Calculated properties

With DD-PBE0 on HSE06 geometries, we obtain for the Ge(Zr)–F(i) complex in baddeleyite (zirconia) (charge 0, spin 1/2, about C1 symmetry, nucleus: Zr with 7 O at 2.08 to 2.36 Å and 1 F at 2.15 Å, 2.21 Å from the atom with the most spin) (remark: a lower, rearranged state exists; the isotropic part lacks core polarization) an axial hyperfine parameter b of ⁹¹Zr (defined by A∥ = a + 2b) of 0.72 MHz.